We ran HSE06//r²SCAN+rVV10 on initially bare Ge(100), with buckled dimers (p(2×2)), after adsorbing 3.1 Br per nm² (1.28 nm² cell) (remark: r2SCAN+rVV10 missed its lab check on level shifts) and found that its valence band maximum of the slab's upper half relative to vacuum is -5.92 eV and its E$_{CBM}$ − E$_{vac}$ for the slab's top half is -4.83 eV.

When substitutional N on the O site in amorphous In-Ga-O (In:Ga = 1:5) (at an O site originally bonded to Ga at 1.89 Å, Ga at 1.93 Å, Ga at 2.06 Å, Ga at 2.28 Å, Fermi level at the conduction band minimum, against ½N2 and ½O2) is calculated with HISS (remark: a learned potential made the glass; not checked against measurements, and a related check on crystals missed; one site in one model), the defect formation energy, q = -1 is 3.54 eV.

When the reaction WF6 → WF5* + F* (opening one of the surface's Si-O bonds) on amorphous SiO$_{2}$ surface with an OH density of 4.1 nm⁻² (1.45 nm² cell, gas at 10 Pa) is calculated with transition-state theory on optB88-vdW//r²SCAN+rVV10 (remark: r2SCAN+rVV10 missed its lab check on sticking probabilities; one patch of a glass that a learned potential made; the product can fall back, so it assumes a further step that takes 1 s; the slab has a lower form; with estimated vibrations), the log10(net TOF / s⁻¹) at 150 °C, without competing reactions is -5.8, the log10(net TOF / s⁻¹) at 250 °C, without competing reactions is -5.0, the log10(net TOF / s⁻¹) at 350 °C, without competing reactions is -5.6 and the log10(net TOF / s⁻¹) at 450 °C, without competing reactions is -6.7.

We ran HSE06+rVV10 on r²SCAN+rVV10 geometries on single Pt atom on Se-deficient freestanding monolayer 1H-WSe$_{2}$, one Se atom removed from the top surface (remark: the same calculation in r2SCAN+rVV10 missed its lab check) and found that its maximum binding energy over all sites, relative to the free atom (positive = bound) is 5.95 eV, its transition-state energy for penetration relative to the free atom is -0.84 eV, its energy relative to an adatom on the pristine sheet at its deepest site is -3.37 eV and its energy difference between the penetration transition state and an adatom on the pristine sheet, positive if the transition state is higher is 1.74 eV.